Simulation summary

Q: What does transition-state theory on optB88-vdW//r2SCAN+rVV10 give for the reaction O-[C3H9Si]* + AlCl3 → O-AlCl2* + [C3H9Si]Cl at a full inhibitor layer of (dimethylamino)trimethylsilane (bound by SiMe3(NMe2) + H* → SiC3H9* + C2H7N; 2.8 per nm²), less one molecule per cell, on non-crystalline SiO₂ with 4.1 surface OH groups per square nanometer (1.45 nm² slab cell, gas phase at 10 Pa) (remark: not checked against measurements; one patch of a glass that a learned potential made; the slab has a lower form; with estimated vibrations)?
A: The lg(r_net / s⁻¹) per site, competing pathways excluded, T = 150 °C is -5.4, the lg(r_net / s⁻¹) per site, competing pathways excluded, T = 250 °C is -2.0 and the lg(r_net / s⁻¹) per site, competing pathways excluded, T = 350 °C is -1.1.

Task: estimate the HSE06 on r2SCAN geometries result for an O atom (bonded to 2 Ga and 1 Zn; 2.87 Å from the defect) at interstitial H (charge -1; as a hydroxyl; nearest metals Zn at 2.5 Å, Zn at 2.6 Å, Zn at 2.7 Å, Ga at 2.8 Å and Ga at 2.8 Å) in amorphous In-Ga-Zn-O (In:Ga:Zn = 1:3:6) (remark: such values missed their lab check; a learned potential made the glass; metals trap two of the electrons, and in HSE06 such forms are almost never as stable as charge +1; the sign means little, as η is near 1).
Answer: ¹⁷O quadrupole coupling constant (C_Q) 5.51 MHz